DFT results

At the DFT-HSE06 level, SrZn2GeP (I4mm) (remark: doubtful: it includes the strain energy of another functional's geometry) shows an E_f of -0.44 eV/atom.
According to DFT-r2SCAN, Mg₂SSe (No. 115) (+1.2% uniaxial strain along [001]) has a cell parameter a of 4.080 Å, a lattice constant c of 5.856 Å, a ρ of 2.719 g/cc, a mean distance to the closest neighbouring atom of 2.490 Å, a distance from sulfur to the closest atom in its first coordination shell of 2.469 Å and a maximum first-shell bond length around sulfur of 2.469 Å.